{"formula": "Cl|Si1Ge2Si1|H at +3% strain with 4×10¹² electrons per cm²", "xc": "LDA (charged gate)", "Stark shift of the gap [meV]": -8, "gate voltage [V]": -0.545, "capacitance-equivalent thickness [nm]": 2.11}